Simulation summary

amorphous SiO2 structure of typical density obtained via bond-switching moves, reaction Si-O + H2 → Si-H + H-O of one molecule with one Si-O bond, initial state with the molecule next to one 1.62 Å bond chosen for a low-lying TS, where the attacked Si has 4 O neighbors and the leaving O has 2 Si, at 122° to that bond / r²SCAN+rVV10 (remark: the glass is a bond-switching model) / distance from the attacked Si to the leaving O: 1.62 Å / distance from the attacked Si to the molecule's attacking H: 3.62 Å / distance from the molecule's attacking H to the transferred H: 0.75 Å / distance from the leaving O to the transferred H: 2.74 Å